First-principles data

Within r²SCAN, MgFe3B2 (magnesium iron boride) in #181 is found to have a magnetization M of 0.99 μB per atom. Within r2SCAN+rVV10, KGdMnSe3 (potassium gadolinium manganese selenide) in #63 is found to have a magnetization M of 0.00 μB per atom. Within r2SCAN+rVV10, SrEuGeSe4 in #40 is found to have a magnetization M of 0.00 μB per atom. the Y-Al compound Y5Al2 in #72 was studied in r²SCAN, where its magnetization M equals 0.00 μB per atom. Tl3La2CeTe6 in C2/m was studied in r2SCAN+rVV10, where its magnetization M equals 0.08 μB per atom. Within r²SCAN, the Ti-Ta-Mn compound Ti3TaMn8 in #156 is found to have a magnetization M of 0.00 μB per atom. Cs2ReO2F4 in C2/m was studied in r²SCAN, where its magnetization M equals 0.11 μB per atom. Ba2PdGa in R3m was studied in r2SCAN+rVV10, where its magnetization M equals 0.19 μB per atom. RbSrUCl6 in P-31c was studied in r2SCAN+U, where its magnetization M equals 0.33 μB per atom. the Y-Ti-Co compound Y2Ti2Co15 in #166 was studied in r²SCAN, where its magnetization M equals 1.12 μB per atom. Within r2SCAN+U+rVV10, Hg3VO2F6 in C2/m is found to have a magnetization M of 0.08 μB per atom. InMoOF2 in #123 was studied in r2SCAN+U, where its magnetization M equals 0.00 μB per atom.